| Crystal | System | Functional | Remark | Quadrupole coupling C_Q of ¹⁷O [MHz] |
|---|---|---|---|---|
| underdense amorphous InGaZnO4 of density 4.75 g/cm³ | O atom (bonded to 1 Ga and 3 Zn; to 1 Ga and 2 Zn without the defect; 3.57 Å from the defect) at an O vacancy holding one H (charge +1; as H on metal; the missing O was bonded to 2 Ga and 1 Zn; nearest metals Zn at 2.0 Å, Ga at 2.5 Å, Ga at 3.3 Å, In at 3.6 Å and In at 3.7 Å) | LAK on r²SCAN geometries | such values missed their lab check; a learned potential made the glass; includes a lasting rearrangement of the glass; the sign means little, as η is near 1 | 3.52 |